{"compound": "SnPtS3Te", "space_group": "Cm", "method": "MS-B86bl", "average DOS within approximately ±0.4 eV of the Fermi level [states/eV per atom]": 0.136}
{"compound": "delta-chromium", "method": "r²SCAN+rVV10", "average DOS within approximately ±0.4 eV of the Fermi level [states/eV per atom]": 0.722}
{"compound": "V2Ir3Al", "space_group": "P4/mmm", "system": "tin substitutional on aluminum (Sn_Al), site fraction 1/4", "method": "r²SCAN+SOC", "average DOS within approximately ±0.4 eV of the Fermi level [states/eV per atom]": 0.774}
{"compound": "L12 scandium trialuminide", "method": "DFT (PBEsol)", "average DOS within approximately ±0.4 eV of the Fermi level [states/eV per atom]": 0.326}
{"compound": "φ-AgIn2", "space_group": "I4/mcm", "system": "aluminum substitutional on silver (AlAg), site fraction 1/8", "method": "r²SCAN+rVV10", "average DOS within approximately ±0.4 eV of the Fermi level [states/eV per atom]": 0.343}
{"compound": "ordered In0.25Ga0.75As", "space_group": "Pm-3m", "method": "DFT (PBEsol)", "average DOS within approximately ±0.4 eV of the Fermi level [states/eV per atom]": 0.498}
{"compound": "InGa3NAs3", "space_group": "Pm", "system": "neutral As vacancy (next to 2 Ga and 2 In), 32-atom cell", "method": "DFT (PBEsol)", "average DOS within approximately ±0.4 eV of the Fermi level [states/eV per atom]": 0.157}
{"compound": "Ni3Sn-type Ti3In", "system": "sodium substitutional on titanium (NaTi), dopant: Na, 16.7%", "method": "SOGGA", "average DOS within approximately ±0.4 eV of the Fermi level [states/eV per atom]": 1.354}
{"compound": "NbB3", "space_group": "C2/c", "system": "W substituting for Nb, 25% W", "method": "WC", "average DOS within approximately ±0.4 eV of the Fermi level [states/eV per atom]": 0.257}
{"compound": "Sr5InAl8", "space_group": "R-3m", "system": "barium substitutional on strontium (BaSr) (18-fold site), site fraction 1/20", "method": "optB86b-vdW", "average DOS within approximately ±0.4 eV of the Fermi level [states/eV per atom]": 0.472}
{"compound": "Sr2PdAuZn2", "space_group": "Pmc21", "method": "optB88-vdW", "average DOS within approximately ±0.4 eV of the Fermi level [states/eV per atom]": 0.505}
{"compound": "Y2Au3AgGa4", "space_group": "P-4m2", "system": "neutral yttrium self-interstitial (Y_i), 30-atom simulation cell", "method": "DFT (r2SCAN)", "average DOS within approximately ±0.4 eV of the Fermi level [states/eV per atom]": 0.358}
{"compound": "Heusler Co2FeSi", "system": "palladium substitutional on silicon (PdSi), site fraction 1/8", "method": "DFT (PBEsol)", "remark": "doubtful: two programs disagree under PBEsol", "average DOS within approximately ±0.4 eV of the Fermi level [states/eV per atom]": 0.958}
{"compound": "Sr2Zn4GaSn3", "space_group": "P-4m2", "system": "neutral boron interstitial (B_i), 30-atom simulation cell", "method": "DFT (r2SCAN)", "average DOS within approximately ±0.4 eV of the Fermi level [states/eV per atom]": 0.242}
{"compound": "La2Ag3CuAl4", "space_group": "P-4m2", "system": "neutral copper-on-silver antisite (CuAg) (4-fold site), 40-atom simulation cell", "method": "vdW-DF", "average DOS within approximately ±0.4 eV of the Fermi level [states/eV per atom]": 0.661}
{"compound": "ordered W0.8Mo0.2", "space_group": "I4/m", "system": "vanadium substitutional on molybdenum, site fraction 1/5", "method": "hybrid DFT (HSE06)", "average DOS within approximately ±0.4 eV of the Fermi level [states/eV per atom]": 0.358}
{"compound": "marcasite-type ruthenium dinitride", "system": "copper substitutional on ruthenium (CuRu), site fraction 1/8", "method": "DFT (r2SCAN)", "average DOS within approximately ±0.4 eV of the Fermi level [states/eV per atom]": 0.407}
{"compound": "ScTaFe4", "space_group": "F-43m", "system": "hafnium substitutional on tantalum (HfTa), site fraction 1/4", "method": "HISS", "average DOS within approximately ±0.4 eV of the Fermi level [states/eV per atom]": 0.268, "near-EF spin polarization [%]": 54.59, "largest on-site spin moment [μ_B]": 3.000}
{"compound": "Mg5LaAg4", "space_group": "P4/mmm", "system": "neutral silver-on-magnesium antisite (AgMg) (site 2 of 3), 40-atom simulation cell", "method": "DFT (r2SCAN)", "average DOS within approximately ±0.4 eV of the Fermi level [states/eV per atom]": 0.404}
{"compound": "MoIr4Cu3Al4", "space_group": "C2", "system": "neutral missing iridium atom (VIr) (next to 5 Al, 4 Cu, 2 Ir and 1 Mo), 36-atom simulation cell", "method": "DFT (PBEsol)", "average DOS within approximately ±0.4 eV of the Fermi level [states/eV per atom]": 0.515}
{"compound": "ordered W0.2Mo0.8N", "space_group": "P-6m2", "method": "hybrid DFT (HSE06)", "average DOS within approximately ±0.4 eV of the Fermi level [states/eV per atom]": 0.470}
{"compound": "Ca2Pd2Cu", "space_group": "C2/m", "system": "platinum substitutional on palladium (PtPd), site fraction 1/12", "method": "DFT (r2SCAN)", "average DOS within approximately ±0.4 eV of the Fermi level [states/eV per atom]": 0.337}
{"compound": "CaY6Se8", "space_group": "Fm-3m", "method": "TASK", "average DOS within approximately ±0.4 eV of the Fermi level [states/eV per atom]": 0.231}
{"compound": "HfZrMnSi2", "space_group": "C2/m", "method": "DFT (r2SCAN)", "average DOS within approximately ±0.4 eV of the Fermi level [states/eV per atom]": 0.661, "modulus of rigidity (Hill average) [GPa]": 98.29, "isotropic Young's modulus in the Voigt–Reuss–Hill (VRH) scheme [GPa]": 246.8, "Voigt-Reuss-Hill Poisson ratio ν_VRH": 0.255, "polycrystalline P-wave velocity [km s⁻¹]": 6.146, "shear sound speed (polycrystalline) [km s⁻¹]": 3.523}